First-principles data

- BaB6 [Pm-3m]: PBEsol formation energy -0.4 eV/atom; vs expt.: formation enthalpy = -79.6 kcal/mol (298 K)
- rock-salt titanium(IV) carbide: PBEsol formation energy -0.9 eV/atom; vs expt.: formation enthalpy = -44.1 kcal/mol, or -0.956 eV/atom (298 K, composition TiC0.996, corrected with newer TiO2 formation heat, combustion calorimetry)
- chalcopyrite silver aluminum ditelluride: r2SCAN, corrected for spin-orbit coupling formation energy -0.4 eV/atom
- B1 praseodymium monoarsenide: vdW-DF-cx formation energy -1.5 eV/atom; vs expt.: formation enthalpy = -73.4 kcal/mol (NaCl structure)